Computed values

## Nb<sub>2</sub>Se (100)/BaPd (010) interface
r2SCAN+rVV10 results
work of separation: 1.12 J/m²
shortest distance across: 2.65 Å
contact potential: 1.88 eV

## Bi<sub>2</sub>Te<sub>3</sub> (0001)/Bi<sub>2</sub>O<sub>2</sub>Se (101) interface
r2SCAN+rVV10 results
work of separation: 0.315 J/m²
shortest distance across: 3.31 Å
interface dipole: 0.174 eV

## HfSe<sub>3</sub> (10-1)/YOF (0001) interface
r2SCAN+rVV10 results
work of separation: 0.445 J/m²
shortest distance across: 2.25 Å
interface dipole: 0.867 eV

## TiGa<sub>3</sub> (001)/Mg<sub>2</sub>NF (001) interface
r2SCAN+rVV10 results
remark: this method failed a lab check: work of separation
work of separation: 1.06 J/m²

## I4/mcm Pt3Ge(112) on F-43m SiC(110)
r2SCAN+rVV10 results
remark: this method failed a lab check: work of separation
work of separation: 3.53 J/m²

## CsAu (110)/hexagonal MoTe<sub>2</sub> (0001) interface, fit 2
r2SCAN+rVV10 results
work of separation: 0.380 J/m²
shortest distance across: 3.47 Å
interface dipole: -0.867 eV

## Zn<sub>2</sub>SnO<sub>4</sub> (001) [spinel (100)]/SrS (100) interface
r2SCAN+rVV10 results
work of separation: 1.40 J/m²
shortest distance across: 2.27 Å
interface dipole: 0.582 eV

## Cr<sub>2</sub>AlC (0001)/LaSeF (0001) interface
r2SCAN+rVV10 results
remark: this method failed a lab check: work of separation
work of separation: 1.92 J/m²

## Na (110)/YPt<sub>2</sub> (111) interface
r2SCAN+rVV10 results
work of separation: 1.52 J/m²
shortest distance across: 2.78 Å
contact potential: -2.02 eV

## triclinic HfZrO<sub>4</sub> (001) [baddeleyite (001)]/Cs<sub>2</sub>SnCl<sub>6</sub> (100) interface
r2SCAN+rVV10 results
work of separation: 0.324 J/m²
shortest distance across: 2.80 Å
interface dipole: 1.73 eV

## TiC (100)/Au (110) interface, fit 4
r2SCAN+rVV10 results
work of separation: 1.82 J/m²
shortest distance across: 2.05 Å
contact potential: -0.480 eV

## AgSbF<sub>6</sub> (110)/Si (100) interface, fit 2
r2SCAN+rVV10 results
work of separation: 1.57 J/m²
shortest distance across: 1.60 Å
interface dipole: 1.89 eV

## AlGaN<sub>2</sub> (100) [wurtzite (11-20)]/HfSiO<sub>4</sub> (110) interface
r2SCAN+rVV10 results
work of separation: 1.28 J/m²
shortest distance across: 1.79 Å
interface dipole: -0.515 eV

## Mg<sub>2</sub>GeO<sub>4</sub> (110)/MgRh<sub>2</sub>O<sub>4</sub> (110) interface
r2SCAN+rVV10 results
work of separation: 4.52 J/m²
shortest distance across: 1.92 Å
interface dipole: -0.391 eV

## Fm-3m Co2MnSi(110) on Pnma CaSnO3(001), fit 2
r2SCAN+rVV10 results
remark: this method failed a lab check: work of separation
work of separation: 1.70 J/m²

## Pd (111)/antifluorite-structured Na<sub>2</sub>O (111) interface
r2SCAN+rVV10 results
remark: this method failed a lab check: a work of adhesion's change between two substrates
work of separation: 0.760 J/m²
work of adhesion (at most twice the metal's surface energy): 0.756 J/m²
contact angle: 127 degrees

## Fm-3m ThSe(100) on P4/mmm FePt(001)
r2SCAN+rVV10 results
work of separation: 3.14 J/m²
shortest distance across: 2.69 Å
contact potential: -2.62 eV

## ZrS<sub>2</sub> (0001)/Ca<sub>4</sub>Sb<sub>2</sub>O (001) interface
r2SCAN+rVV10 results
work of separation: 0.548 J/m²
shortest distance across: 2.94 Å
interface dipole: 1.16 eV

## P-6m2 GaSe(0001) on P21/m PbTi3O7(001)
r2SCAN+rVV10 results
work of separation: 0.451 J/m²
shortest distance across: 2.92 Å
interface dipole: -0.682 eV

## F-43m InP(100) on P63/mmc CuAlO2(10-10)
r2SCAN+rVV10 results
work of separation: 0.731 J/m²
shortest distance across: 2.14 Å
interface dipole: 0.655 eV

## Im-3 IrP3(100) on Fm-3m NaCl(100)
r2SCAN+rVV10 results
work of separation: 0.259 J/m²
shortest distance across: 3.05 Å
interface dipole: 0.143 eV

## Ni<sub>3</sub>S<sub>2</sub> (01-12)/SrZrN<sub>2</sub> (10-14) interface, fit 2
r2SCAN+rVV10 results
remark: this method failed a lab check: work of separation
work of separation: 1.82 J/m²

## F-43m GaP(110) on P212121 BaGeO3(001)
r2SCAN+rVV10 results
work of separation: 0.903 J/m²
shortest distance across: 2.00 Å
interface dipole: 2.46 eV

## KLuS<sub>2</sub> (0001)/TiO<sub>2</sub> (101) [I4<sub>1</sub>/amd] interface
r2SCAN+rVV10 results
work of separation: 0.423 J/m²
shortest distance across: 2.76 Å
interface dipole: -3.47 eV